Simulation summary

Q: What does r2SCAN+rVV10 give for a top Hf atom (originally bonded to 6 F) carrying 1 OiPr (the surface has 1 F fewer) on HfF4 (100) (1.52 nm² surface cell)?
A: The Bader charge of the Hf atom is 2.83 e, the Q_Bader(ligands, total) is -0.49 e, the outward relaxation of the Hf atom is 0.02 Å, the smallest bond length linking the hafnium atom to the surface is 2.03 Å and the number of bonds still linking the Hf atom to the surface is 5.

Q: What does r2SCAN+rVV10 give for a top Hf atom (originally bonded to 5 O) carrying 3 acac (the surface has 3 H on its O atoms) on bare a-HfO2 slab (1.19 nm² surface cell) (remark: a state may be metastable; crowded by its periodic images; one patch of a glass that a learned potential made)?
A: The Bader charge of the Hf atom is 2.75 e, the Q_Bader(ligands, total) is -2.11 e, the outward relaxation of the Hf atom is 2.37 Å, the smallest bond length linking the hafnium atom to the surface is 1.99 Å and the number of bonds still linking the Hf atom to the surface is 2.

Task: estimate the r2SCAN result for hafnium incorporated on the lead sublattice in tetragonal lead titanate.
Answer: net atomic charge of Hf from Bader analysis, defect charge state +2 2.77 e

Q: What does r2SCAN+rVV10 give for a top Hf atom (originally bonded to 6 F) carrying 1 CO on HfF4(100) (1.52 nm² cell)?
A: The Bader charge of the Hf atom is 2.90 e, the Q_Bader(ligands, total) is 0.07 e, the outward relaxation of the Hf atom is 0.01 Å, the smallest bond length linking the hafnium atom to the surface is 2.04 Å and the number of bonds still linking the Hf atom to the surface is 5.

Q: What does r2SCAN+rVV10 give for hafnium incorporated on the cadmium sublattice in wurtzite cadmium sulfide [#186]?
A: The net atomic charge of Hf from Bader analysis, defect charge state +2 is 2.20 e.

Task: estimate the r2SCAN+rVV10 result for a top Hf atom (originally bonded to 6 O) carrying 3 OCH3 (the surface has 3 H on its O atoms) on clean m-HfO2(-111) (1.31 nm² surface cell) (remark: a state may be metastable).
Answer: Bader charge of the Hf atom 2.76 e, Q_Bader(ligands, total) -2.06 e, outward relaxation of the Hf atom 0.33 Å, smallest bond length linking the hafnium atom to the surface 2.18 Å and number of bonds still linking the Hf atom to the surface 5

Q: What does r2SCAN+rVV10 give for hafnium incorporated on the molybdenum sublattice in 2H-molybdenum disulfide [#194]?
A: The net atomic charge of Hf from Bader analysis, defect charge state 0 is 1.95 e, the net atomic charge of Hf from Bader analysis, defect charge state -1 is 1.93 e and the net atomic charge of Hf from Bader analysis, defect charge state -2 is 1.90 e.